Simulation summary

## HfO2 on InGaZnO4 (both amorphous), Ga atom (bonded to 4 O at 1.82 to 1.92 Å; 3.4 Å from the defect's centre; 4.1 Å into the amorphous InGaZnO4 from the interface) at an O vacancy (charge +2; 2.4 Å into the amorphous InGaZnO4 from the interface) in a stack
HSE06 ΔSCF results
remark: atoms' shifts narrowly missed their lab check; one small model of the interface; includes a wider rearrangement of the stack; atoms move off their sites
defect-induced shift in the Ga 2p binding energy of the same atom: 0.58 eV